At the r2SCAN level, SnPdTh (F4̄3m) (temperature: 300) shows a lattice thermal conductivity in its best direction at 300 K by the Boltzmann equation in r2SCAN of 4.82 W/(m K), a mean lattice thermal conductivity with one isotope of each element at 300 K by the Boltzmann equation in r2SCAN of 4.99 W/(m K), a share of the heat-carrying phonons' scattering that is by four-phonon collisions at 300 K by the Boltzmann equation in r2SCAN of 9.0 %, a free path beyond which half of the heat is carried at 300 K by the Boltzmann equation in r2SCAN of 26.3 nm, a lattice thermal conductivity along a at 300 K by the Boltzmann equation in r2SCAN of 4.82 W/(m K) and a lattice thermal conductivity along b at 300 K by the Boltzmann equation in r2SCAN of 4.82 W/(m K).